Relaxed structures from a DFT study of interstitial F at the coincidence interface of Al-terminated θ-CuAl2(001) with Ta-terminated WC-type TaN(0001)

They can include metastable forms and reference structures, such as a clean host or a free molecule. Learned potentials proposed many of the starting structures, and made any amorphous part.

A slab (Al62Cu31FN45Ta60), relaxed in r2SCAN with the first 48 atoms held:
199
Lattice="6.0007 6.0007 0 -12.0015 6.0007 0 0 0 35.52" pbc="T T F"
N 1.68 2.054 13.746
N -9.531 5.256 13.701
N -1.928 5.659 13.749
N 5.671 6.046 13.747
N -4.745 6.469 13.737
N -7.523 7.259 13.728
N -5.535 9.249 13.729
N -1.137 2.862 13.8
N -3.934 3.651 13.75
N 3.668 4.057 13.757
N -6.737 4.447 13.77
N 0.883 4.844 13.791
N 2.879 6.842 13.792
N 0.071 7.654 13.776
N -2.721 8.462 13.771
Ta -2.366 4.076 15.233
Ta -5.137 4.861 15.187
Ta -7.973 5.676 15.172
Ta -0.339 6.023 15.22
Ta -10.721 6.429 15.155
Ta -3.154 6.846 15.186
Ta 1.687 8.048 15.224
Ta -8.712 8.436 15.191
Ta -3.969 9.682 15.174
Ta -6.727 10.421 15.196
Ta -1.525 1.22 15.271
Ta 0.488 3.234 15.269
Ta 2.478 5.23 15.32
Ta -5.948 7.657 15.251
Ta -1.124 8.832 15.311
Cu -6.841 4.748 17.242
Cu -3.059 8.53 17.239
Cu -9.945 7.494 17.337
Cu -5.804 11.642 17.342
Cu -2.603 2.602 17.419
Cu -0.912 4.29 17.423
Al -4.739 3.614 17.632
Al -9.335 5.018 17.601
Al -1.927 6.425 17.613
Al -4.758 6.456 17.589
Al 0.818 6.852 17.598
Al -8.035 9.699 17.561
Al -7.471 7.071 17.698
Al -5.394 9.16 17.7
Al -0.283 1.967 17.804
Al 1.44 4.119 17.8
Al 3.557 6.237 17.795
Al -1.16 8.836 18.72
Ta -1.534 1.257 6.514
Ta 0.467 3.257 6.514
Ta -2.331 4.054 6.514
Ta -5.13 4.853 6.507
Ta 2.467 5.257 6.514
Ta -7.932 5.655 6.5
Ta -0.33 6.055 6.515
Ta -10.735 6.457 6.503
Ta -3.13 6.854 6.507
Ta -5.932 7.655 6.5
Ta 1.669 8.055 6.515
Ta -8.734 8.458 6.504
Ta -1.129 8.854 6.508
Ta -3.931 9.655 6.5
Ta -6.734 10.458 6.504
N 1.665 2.059 7.98
N -1.133 2.856 7.99
N -3.932 3.654 7.987
N 3.665 4.059 7.981
N -6.732 4.454 7.979
N 0.868 4.856 7.99
N -9.534 5.257 7.973
N -1.931 5.655 7.987
N 5.665 6.059 7.98
N -4.732 6.455 7.978
N 2.868 6.856 7.99
N -7.534 7.257 7.973
N 0.069 7.655 7.988
N -2.731 8.455 7.979
N -5.534 9.258 7.974
Ta -1.528 1.251 9.416
Ta 0.472 3.252 9.416
Ta -2.326 4.05 9.415
Ta -5.126 4.849 9.405
Ta 2.473 5.251 9.417
Ta -7.927 5.65 9.396
Ta -0.326 6.05 9.416
Ta -10.729 6.452 9.399
Ta -3.125 6.85 9.405
Ta -5.927 7.651 9.397
Ta 1.674 8.05 9.416
Ta -8.729 8.452 9.401
Ta -1.125 8.849 9.41
Ta -3.927 9.65 9.396
Ta -6.729 10.452 9.402
N -9.531 5.253 10.846
N 1.668 2.058 10.859
N -1.13 2.853 10.879
N -3.93 3.651 10.87
N 3.667 4.057 10.863
N -6.73 4.449 10.861
N 0.871 4.853 10.88
N -1.928 5.653 10.87
N 5.666 6.056 10.86
N -4.731 6.454 10.858
N 2.871 6.853 10.881
N -7.53 7.255 10.851
N 0.07 7.653 10.875
N -2.726 8.454 10.862
N -5.531 9.254 10.851
Ta -1.529 1.252 12.337
Ta 0.471 3.251 12.337
Ta -2.327 4.05 12.325
Ta -5.129 4.849 12.311
Ta 2.473 5.251 12.34
Ta -7.926 5.649 12.295
Ta -0.324 6.051 12.329
Ta -10.73 6.453 12.293
Ta -3.126 6.852 12.311
Ta -5.928 7.652 12.303
Ta 1.673 8.048 12.33
Ta -8.728 8.453 12.305
Ta -1.126 8.85 12.333
Ta -3.925 9.65 12.295
Ta -6.73 10.452 12.306
Cu -9.137 8.395 19.317
Cu -6.73 10.842 19.307
Cu -3.776 1.98 19.352
Cu -6.316 5.246 19.449
Cu -0.329 5.45 19.367
Cu -3.554 7.995 19.457
Al -2.284 3.947 19.877
Al -10.623 6.299 19.884
Al -1.509 1.143 20.374
Al 0.531 3.174 20.395
Al -5.465 9.153 20.64
Al -2.677 10.326 20.613
Al -5.534 3.121 20.745
Al 3.395 4.287 20.698
Al -4.255 5.962 20.684
Al 1.542 6.112 20.726
Al -7.383 7.197 20.657
Al -1.486 7.193 20.768
Cu -9.509 8.08 21.631
Cu -6.421 11.225 21.639
Cu -3.452 2.193 21.731
Cu -0.56 5.11 21.749
Cu -6.501 5.167 21.819
Cu -3.522 8.162 21.859
Al 0.442 1.263 22.76
Al 1.525 4.176 22.89
Al -4.365 4.253 22.869
Al 3.468 6.14 22.9
Al -7.432 9.149 22.853
Al -1.518 9.106 22.944
Al -1.456 3.142 22.972
Al -8.567 6.074 22.954
Al 0.436 7.133 22.96
Al -5.548 7.216 23.012
Al -2.525 6.154 23.063
Al -4.493 10.159 23.073
Cu -9.456 8.173 24.049
Cu -3.537 2.214 24.135
Cu -6.517 11.244 24.055
Cu -6.403 5.058 24.203
Cu -0.479 5.153 24.275
Cu -3.568 8.168 24.376
Cu -5.935 8.987 24.949
Al -10.518 6.247 25.091
Al 0.097 8.695 25.111
Al 0.585 3.067 25.182
Al -1.468 1.166 25.265
Al 3.634 4.091 25.298
Al -8.557 4.329 25.302
Al 1.664 5.959 25.337
Al -7.532 7.059 25.294
Cu -1.899 3.605 25.609
Al -4.165 4.513 25.573
Al -2.224 6.415 25.691
F -1.063 7.772 26.116
Al -4.915 7.02 26.256
Cu -3.695 2.079 26.514
Cu -6.392 5.035 26.595
Cu -6.243 11.19 26.582
Cu -9.358 7.929 26.721
Cu -4.271 9.319 26.848
Al -0.407 4.847 27.117
Al -6.883 8.985 27.384
Al 0.234 1.689 27.489
Al 2.054 4.09 27.521
Al -10.039 5.616 27.66
Al 3.836 6.116 27.688
Al -2.018 9.85 28.041
Al -5.172 3.341 28.091
Al -2.888 5.265 28.096
Al -7.69 6.627 28.136
Al -2.034 2.819 28.195
Al 1.31 6.602 28.169
Al -3.69 7.754 28.676
Al -1.092 7.29 28.852
Al -5.421 5.779 28.986

A slab (Al62Cu31FN45Ta60), relaxed in r2SCAN with the first 48 atoms held:
199
Lattice="6.0007 6.0007 0 -12.0015 6.0007 0 0 0 35.52" pbc="T T F"
N 1.68 2.054 13.746
N -9.531 5.256 13.701
N -1.928 5.659 13.749
N 5.671 6.046 13.747
N -4.745 6.469 13.737
N -7.523 7.259 13.728
N -5.535 9.249 13.729
N -1.137 2.862 13.8
N -3.934 3.651 13.75
N 3.668 4.057 13.757
N -6.737 4.447 13.77
N 0.883 4.844 13.791
N 2.879 6.842 13.792
N 0.071 7.654 13.776
N -2.721 8.462 13.771
Ta -2.366 4.076 15.233
Ta -5.137 4.861 15.187
Ta -7.973 5.676 15.172
Ta -0.339 6.023 15.22
Ta -10.721 6.429 15.155
Ta -3.154 6.846 15.186
Ta 1.687 8.048 15.224
Ta -8.712 8.436 15.191
Ta -3.969 9.682 15.174
Ta -6.727 10.421 15.196
Ta -1.525 1.22 15.271
Ta 0.488 3.234 15.269
Ta 2.478 5.23 15.32
Ta -5.948 7.657 15.251
Ta -1.124 8.832 15.311
Cu -6.841 4.748 17.242
Cu -3.059 8.53 17.239
Cu -9.945 7.494 17.337
Cu -5.804 11.642 17.342
Cu -2.603 2.602 17.419
Cu -0.912 4.29 17.423
Al -4.739 3.614 17.632
Al -9.335 5.018 17.601
Al -1.927 6.425 17.613
Al -4.758 6.456 17.589
Al 0.818 6.852 17.598
Al -8.035 9.699 17.561
Al -7.471 7.071 17.698
Al -5.394 9.16 17.7
Al -0.283 1.967 17.804
Al 1.44 4.119 17.8
Al 3.557 6.237 17.795
Al -1.16 8.836 18.72
Ta -1.534 1.257 6.514
Ta 0.467 3.257 6.513
Ta -2.331 4.054 6.514
Ta -5.13 4.853 6.507
Ta 2.467 5.257 6.514
Ta -7.932 5.655 6.5
Ta -0.331 6.055 6.515
Ta -10.735 6.458 6.503
Ta -3.13 6.854 6.507
Ta -5.932 7.655 6.5
Ta 1.67 8.055 6.515
Ta -8.734 8.458 6.504
Ta -1.129 8.854 6.508
Ta -3.931 9.655 6.5
Ta -6.734 10.458 6.504
N 1.665 2.059 7.98
N -1.133 2.856 7.99
N -3.932 3.654 7.987
N 3.666 4.059 7.981
N -6.732 4.454 7.979
N 0.868 4.857 7.99
N -9.534 5.257 7.973
N -1.931 5.655 7.987
N 5.665 6.059 7.98
N -4.732 6.455 7.978
N 2.868 6.856 7.99
N -7.534 7.257 7.973
N 0.069 7.655 7.988
N -2.731 8.455 7.979
N -5.534 9.258 7.973
Ta -1.528 1.251 9.416
Ta 0.472 3.252 9.416
Ta -2.326 4.05 9.414
Ta -5.126 4.849 9.405
Ta 2.473 5.251 9.417
Ta -7.927 5.65 9.396
Ta -0.326 6.05 9.416
Ta -10.729 6.452 9.399
Ta -3.125 6.85 9.405
Ta -5.927 7.651 9.397
Ta 1.674 8.05 9.416
Ta -8.729 8.452 9.401
Ta -1.125 8.849 9.409
Ta -3.926 9.65 9.396
Ta -6.729 10.452 9.401
N -9.531 5.253 10.846
N 1.668 2.058 10.859
N -1.13 2.853 10.879
N -3.93 3.651 10.87
N 3.667 4.057 10.863
N -6.73 4.449 10.861
N 0.871 4.853 10.88
N -1.928 5.653 10.87
N 5.666 6.056 10.86
N -4.731 6.454 10.858
N 2.871 6.853 10.88
N -7.53 7.255 10.851
N 0.07 7.653 10.875
N -2.726 8.454 10.862
N -5.531 9.254 10.851
Ta -1.529 1.252 12.337
Ta 0.471 3.251 12.336
Ta -2.327 4.05 12.325
Ta -5.129 4.849 12.311
Ta 2.473 5.251 12.34
Ta -7.926 5.649 12.295
Ta -0.324 6.051 12.329
Ta -10.73 6.453 12.293
Ta -3.126 6.852 12.31
Ta -5.928 7.652 12.303
Ta 1.673 8.048 12.329
Ta -8.728 8.453 12.305
Ta -1.126 8.85 12.333
Ta -3.925 9.65 12.295
Ta -6.73 10.452 12.305
Cu -3.772 1.966 19.346
Cu -9.147 8.394 19.327
Cu -6.734 10.841 19.306
Cu -6.329 5.259 19.447
Cu -0.312 5.444 19.366
Cu -3.551 7.999 19.452
Al -2.287 3.951 19.846
Al -10.628 6.302 19.883
Al -1.504 1.151 20.373
Al 0.533 3.171 20.407
Al -5.463 9.153 20.633
Al -2.672 10.331 20.624
Al -5.525 3.128 20.717
Al 3.395 4.287 20.703
Al -4.242 5.949 20.656
Al 1.542 6.119 20.747
Al -7.386 7.202 20.666
Al -1.465 7.202 20.758
Cu -6.414 11.231 21.634
Cu -3.457 2.197 21.717
Cu -0.54 5.126 21.742
Cu -9.505 8.082 21.66
Cu -6.495 5.168 21.819
Cu -3.507 8.159 21.841
Al 0.445 1.258 22.793
Al -4.385 4.238 22.839
Al -1.454 3.149 22.935
Al 1.532 4.17 22.905
Al 3.476 6.154 22.885
Al -7.443 9.146 22.857
Al -8.557 6.058 22.973
Al -2.537 6.118 23
Al -5.546 7.225 23.003
Al 0.429 7.182 23.013
Al -1.502 9.106 22.98
Al -4.482 10.168 23.056
Cu -6.515 11.256 24.044
Cu -3.542 2.239 24.103
Cu -9.483 8.144 24.086
Cu -6.364 5.06 24.203
Cu -0.474 5.167 24.234
Cu -3.555 8.167 24.323
Cu -5.94 8.999 24.908
Al -1.453 1.204 25.233
Al 0.562 3.076 25.211
Al -10.487 6.173 25.181
Al 3.601 4.105 25.286
Al -8.486 4.25 25.284
Al 1.645 5.991 25.318
Al -7.523 7.072 25.292
Al -4.184 4.511 25.496
Al -0.067 8.573 25.46
Cu -1.905 3.635 25.558
Al -2.099 6.61 25.572
Al -4.878 7.093 26.214
Cu -3.666 2.086 26.459
Cu -6.305 11.23 26.526
Cu -6.383 5.098 26.594
Cu -9.42 7.946 26.673
Cu -4.364 9.514 26.815
Al -0.441 4.943 27.022
Al -6.875 9.034 27.363
Al 1.995 4.102 27.533
Al 3.767 6.149 27.601
Al 0.18 1.782 27.681
Al -2.976 5.402 27.886
Al -10.144 5.701 27.88
Al -1.164 7.454 27.994
Al -2.095 9.977 27.998
Al -2.099 2.944 28.133
Al -5.08 3.401 28.082
Al -7.718 6.688 28.07
Al 1.28 6.652 28.119
Al -3.746 7.891 28.611
Al -5.441 5.862 28.961
F -11.123 6.682 29.059

A slab (Al62Cu31FN45Ta60), relaxed in r2SCAN with the first 48 atoms held:
199
Lattice="6.0007 6.0007 0 -12.0015 6.0007 0 0 0 35.52" pbc="T T F"
N 1.68 2.054 13.746
N -9.531 5.256 13.701
N -1.928 5.659 13.749
N 5.671 6.046 13.747
N -4.745 6.469 13.737
N -7.523 7.259 13.728
N -5.535 9.249 13.729
N -1.137 2.862 13.8
N -3.934 3.651 13.75
N 3.668 4.057 13.757
N -6.737 4.447 13.77
N 0.883 4.844 13.791
N 2.879 6.842 13.792
N 0.071 7.654 13.776
N -2.721 8.462 13.771
Ta -2.366 4.076 15.233
Ta -5.137 4.861 15.187
Ta -7.973 5.676 15.172
Ta -0.339 6.023 15.22
Ta -10.721 6.429 15.155
Ta -3.154 6.846 15.186
Ta 1.687 8.048 15.224
Ta -8.712 8.436 15.191
Ta -3.969 9.682 15.174
Ta -6.727 10.421 15.196
Ta -1.525 1.22 15.271
Ta 0.488 3.234 15.269
Ta 2.478 5.23 15.32
Ta -5.948 7.657 15.251
Ta -1.124 8.832 15.311
Cu -6.841 4.748 17.242
Cu -3.059 8.53 17.239
Cu -9.945 7.494 17.337
Cu -5.804 11.642 17.342
Cu -2.603 2.602 17.419
Cu -0.912 4.29 17.423
Al -4.739 3.614 17.632
Al -9.335 5.018 17.601
Al -1.927 6.425 17.613
Al -4.758 6.456 17.589
Al 0.818 6.852 17.598
Al -8.035 9.699 17.561
Al -7.471 7.071 17.698
Al -5.394 9.16 17.7
Al -0.283 1.967 17.804
Al 1.44 4.119 17.8
Al 3.557 6.237 17.795
Al -1.16 8.836 18.72
F -7.548 7.27 5.117
Ta -1.537 1.26 6.513
Ta 0.469 3.257 6.517
Ta -2.328 4.057 6.514
Ta -5.112 4.835 6.513
Ta 2.466 5.256 6.518
Ta -7.936 5.614 6.496
Ta -0.331 6.056 6.51
Ta -10.756 6.451 6.511
Ta -3.131 6.855 6.512
Ta -5.891 7.66 6.497
Ta 1.667 8.052 6.515
Ta -8.758 8.482 6.5
Ta -1.131 8.855 6.514
Ta -3.929 9.653 6.508
Ta -6.728 10.479 6.511
N -7.534 7.257 7.942
N 1.664 2.066 7.975
N -1.135 2.857 7.99
N -3.934 3.656 7.987
N 3.658 4.06 7.976
N -6.737 4.45 7.975
N 0.867 4.857 7.991
N -9.529 5.251 7.968
N -1.929 5.654 7.988
N 5.667 6.057 7.982
N -4.728 6.459 7.974
N 2.867 6.859 7.991
N 0.07 7.653 7.989
N -2.728 8.453 7.984
N -5.528 9.252 7.969
Ta -1.528 1.251 9.417
Ta 0.472 3.252 9.418
Ta -2.327 4.05 9.415
Ta -5.129 4.851 9.405
Ta 2.472 5.252 9.419
Ta -7.926 5.65 9.392
Ta -0.325 6.05 9.416
Ta -10.725 6.452 9.399
Ta -3.124 6.85 9.409
Ta -5.928 7.65 9.393
Ta 1.674 8.05 9.417
Ta -8.729 8.453 9.398
Ta -1.125 8.848 9.413
Ta -3.924 9.648 9.401
Ta -6.729 10.448 9.402
N -9.529 5.254 10.845
N -7.53 7.255 10.846
N -5.532 9.252 10.85
N 1.669 2.058 10.858
N -1.131 2.853 10.878
N -3.931 3.652 10.869
N 3.667 4.056 10.862
N -6.731 4.45 10.861
N 0.871 4.853 10.881
N -1.928 5.653 10.871
N 5.667 6.055 10.857
N -4.732 6.455 10.858
N 2.871 6.853 10.88
N 0.071 7.653 10.876
N -2.726 8.453 10.864
Ta -1.528 1.252 12.338
Ta 0.471 3.251 12.337
Ta -2.327 4.05 12.325
Ta -5.129 4.849 12.311
Ta 2.473 5.251 12.34
Ta -7.926 5.649 12.294
Ta -0.324 6.051 12.33
Ta -10.73 6.453 12.294
Ta -3.126 6.852 12.312
Ta -5.928 7.651 12.302
Ta 1.673 8.048 12.33
Ta -8.728 8.453 12.304
Ta -1.126 8.851 12.334
Ta -3.925 9.65 12.296
Ta -6.73 10.452 12.306
Cu -3.778 1.977 19.35
Cu -9.141 8.397 19.315
Cu -6.732 10.843 19.3
Cu -0.328 5.452 19.369
Cu -6.335 5.253 19.454
Cu -3.554 7.999 19.46
Al -2.291 3.952 19.861
Al -10.623 6.298 19.884
Al -1.511 1.155 20.371
Al 0.526 3.181 20.393
Al -5.468 9.154 20.634
Al -2.683 10.325 20.624
Al -5.536 3.13 20.73
Al 3.381 4.304 20.677
Al -4.258 5.955 20.676
Al 1.527 6.13 20.743
Al -7.393 7.198 20.662
Al -1.472 7.211 20.773
Cu -9.514 8.09 21.63
Cu -6.424 11.232 21.623
Cu -3.466 2.198 21.726
Cu -0.552 5.131 21.748
Cu -6.515 5.165 21.833
Cu -3.517 8.16 21.858
Al 0.431 1.27 22.756
Al -7.444 9.158 22.831
Al -1.467 3.154 22.94
Al -4.399 4.239 22.856
Al 1.528 4.181 22.882
Al 3.468 6.153 22.882
Al -8.579 6.065 22.96
Al -2.549 6.12 23.013
Al -5.56 7.223 23.008
Al 0.425 7.182 23.023
Al -1.515 9.103 22.999
Al -4.5 10.157 23.065
Cu -9.47 8.169 24.044
Cu -6.527 11.254 24.039
Cu -3.545 2.235 24.117
Cu -6.397 5.063 24.22
Cu -0.482 5.162 24.245
Cu -3.572 8.163 24.357
Cu -5.975 8.983 24.912
Al -10.508 6.218 25.08
Al -1.469 1.198 25.233
Al 0.56 3.071 25.161
Al 3.601 4.114 25.268
Al 1.643 5.992 25.321
Al -7.568 7.049 25.302
Al -2.549 10.273 25.311
Al -4.242 4.455 25.52
Al -0.144 8.526 25.48
Cu -1.939 3.656 25.572
Al -2.165 6.537 25.607
Al -4.942 7.025 26.203
Cu -3.675 2.082 26.477
Cu -6.428 5.048 26.609
Cu -6.282 11.214 26.555
Cu -9.398 7.954 26.696
Cu -4.376 9.376 26.815
Al -0.428 4.902 27.033
Al -6.924 9.002 27.359
Al 0.198 1.723 27.48
Al 2.026 4.116 27.507
Al -10.105 5.656 27.677
Al 3.807 6.158 27.652
Al -2.99 5.293 27.914
Al -1.179 7.361 28.016
Al -2.106 9.882 28.002
Al -5.142 3.336 28.09
Al -7.732 6.645 28.127
Al 1.29 6.627 28.125
Al -2.063 2.877 28.169
Al -3.757 7.787 28.602
Al -5.467 5.776 28.988

A slab (Al62Cu31FN45Ta60), relaxed in r2SCAN with the first 48 atoms held:
199
Lattice="6.0007 6.0007 0 -12.0015 6.0007 0 0 0 35.52" pbc="T T F"
N 1.68 2.054 13.746
N -9.531 5.256 13.701
N -1.928 5.659 13.749
N 5.671 6.046 13.747
N -4.745 6.469 13.737
N -7.523 7.259 13.728
N -5.535 9.249 13.729
N -1.137 2.862 13.8
N -3.934 3.651 13.75
N 3.668 4.057 13.757
N -6.737 4.447 13.77
N 0.883 4.844 13.791
N 2.879 6.842 13.792
N 0.071 7.654 13.776
N -2.721 8.462 13.771
Ta -2.366 4.076 15.233
Ta -5.137 4.861 15.187
Ta -7.973 5.676 15.172
Ta -0.339 6.023 15.22
Ta -10.721 6.429 15.155
Ta -3.154 6.846 15.186
Ta 1.687 8.048 15.224
Ta -8.712 8.436 15.191
Ta -3.969 9.682 15.174
Ta -6.727 10.421 15.196
Ta -1.525 1.22 15.271
Ta 0.488 3.234 15.269
Ta 2.478 5.23 15.32
Ta -5.948 7.657 15.251
Ta -1.124 8.832 15.311
Cu -6.841 4.748 17.242
Cu -3.059 8.53 17.239
Cu -9.945 7.494 17.337
Cu -5.804 11.642 17.342
Cu -2.603 2.602 17.419
Cu -0.912 4.29 17.423
Al -4.739 3.614 17.632
Al -9.335 5.018 17.601
Al -1.927 6.425 17.613
Al -4.758 6.456 17.589
Al 0.818 6.852 17.598
Al -8.035 9.699 17.561
Al -7.471 7.071 17.698
Al -5.394 9.16 17.7
Al -0.283 1.967 17.804
Al 1.44 4.119 17.8
Al 3.557 6.237 17.795
Al -1.16 8.836 18.72
Ta -1.534 1.257 6.514
Ta 0.467 3.257 6.513
Ta -2.331 4.054 6.514
Ta -5.13 4.853 6.507
Ta 2.467 5.257 6.514
Ta -7.932 5.655 6.5
Ta -0.331 6.055 6.515
Ta -10.735 6.458 6.503
Ta -3.13 6.854 6.507
Ta -5.932 7.655 6.5
Ta 1.67 8.055 6.515
Ta -8.734 8.458 6.504
Ta -1.129 8.854 6.508
Ta -3.931 9.655 6.5
Ta -6.734 10.458 6.504
N 1.665 2.059 7.98
N -1.133 2.856 7.99
N -3.932 3.654 7.987
N 3.666 4.059 7.981
N -6.732 4.454 7.979
N 0.868 4.857 7.99
N -9.534 5.257 7.973
N -1.931 5.655 7.987
N 5.665 6.059 7.98
N -4.732 6.455 7.978
N 2.868 6.856 7.99
N -7.534 7.258 7.973
N 0.069 7.655 7.988
N -2.731 8.455 7.979
N -5.534 9.258 7.974
Ta -1.528 1.251 9.416
Ta 0.472 3.252 9.416
Ta -2.326 4.05 9.414
Ta -5.126 4.849 9.405
Ta 2.473 5.251 9.417
Ta -7.927 5.65 9.396
Ta -0.326 6.05 9.416
Ta -10.729 6.452 9.399
Ta -3.125 6.85 9.405
Ta -5.927 7.651 9.397
Ta 1.674 8.05 9.416
Ta -8.729 8.452 9.401
Ta -1.125 8.849 9.409
Ta -3.926 9.65 9.396
Ta -6.729 10.452 9.401
N -9.531 5.253 10.847
N 1.668 2.058 10.859
N -1.13 2.853 10.879
N -3.93 3.651 10.87
N 3.667 4.057 10.863
N -6.73 4.449 10.861
N 0.871 4.853 10.88
N -1.928 5.653 10.87
N 5.666 6.056 10.86
N -4.731 6.454 10.858
N 2.871 6.853 10.88
N -7.53 7.255 10.851
N 0.07 7.653 10.875
N -2.726 8.454 10.862
N -5.531 9.254 10.851
Ta -1.529 1.252 12.337
Ta 0.471 3.251 12.336
Ta -2.327 4.05 12.325
Ta -5.129 4.849 12.31
Ta 2.473 5.251 12.34
Ta -7.926 5.649 12.295
Ta -0.324 6.051 12.329
Ta -10.73 6.453 12.293
Ta -3.126 6.852 12.31
Ta -5.928 7.652 12.303
Ta 1.673 8.048 12.329
Ta -8.728 8.453 12.305
Ta -1.126 8.85 12.333
Ta -3.925 9.65 12.295
Ta -6.73 10.452 12.306
Cu -3.78 1.985 19.348
Cu -9.129 8.388 19.31
Cu -6.727 10.838 19.297
Cu -0.334 5.455 19.363
Cu -6.344 5.246 19.466
Cu -3.553 7.989 19.463
Al -2.296 3.959 19.873
Al -10.618 6.292 19.875
Al -1.509 1.155 20.367
Al 0.527 3.177 20.381
Al -5.461 9.149 20.634
Al -2.681 10.316 20.634
Al -5.539 3.13 20.741
Al 3.383 4.299 20.667
Al -4.275 5.959 20.694
Al 1.531 6.123 20.722
Al -7.381 7.193 20.674
Al -1.473 7.212 20.772
Cu -9.515 8.079 21.614
Cu -6.421 11.229 21.616
Cu -3.469 2.191 21.721
Cu -0.549 5.126 21.736
Cu -6.511 5.158 21.863
Cu -3.516 8.154 21.87
Al 0.417 1.278 22.732
Al -7.431 9.146 22.817
Al -1.479 3.156 22.932
Al -4.402 4.228 22.878
Al 1.527 4.176 22.862
Al 3.469 6.146 22.87
Al -8.574 6.049 22.962
Al -2.542 6.112 22.996
Al -5.553 7.209 23.045
Al 0.428 7.169 23.001
Al -1.52 9.099 23.022
Al -4.498 10.137 23.071
Cu -9.468 8.164 24.014
Cu -6.524 11.25 24.021
Cu -3.542 2.22 24.111
Cu -0.485 5.148 24.233
Cu -6.405 5.048 24.281
Cu -3.567 8.155 24.397
Cu -5.978 8.985 24.926
Al -10.494 6.202 25.032
Al 0.554 3.061 25.127
Al -1.477 1.185 25.224
Al 3.604 4.104 25.237
Al 1.645 5.96 25.301
Al -7.603 7.031 25.3
Al -0.158 8.421 25.446
Al -2.571 10.248 25.38
Cu -1.956 3.658 25.585
Al -4.297 4.376 25.553
Al -2.232 6.427 25.592
Al -5.022 6.966 26.16
Cu -3.653 2.028 26.467
Cu -6.264 11.209 26.521
Cu -9.42 7.97 26.634
Cu -6.504 4.937 26.703
Cu -4.399 9.335 26.89
Al -0.421 4.844 27.06
Al 0.202 1.727 27.44
Al -6.954 9.035 27.363
Al 2.041 4.097 27.505
Al -10.056 5.666 27.592
Al 3.83 6.109 27.649
Al -2.984 5.153 27.89
Al -1.193 7.321 27.892
Al -5.127 3.248 28.08
Al 1.296 6.586 28.114
Al -7.721 6.698 28.108
Al -2.061 2.776 28.224
Al -2.184 9.869 28.28
Al -3.76 7.616 28.489
Al -5.467 5.687 28.974
F -2.087 9.953 29.964
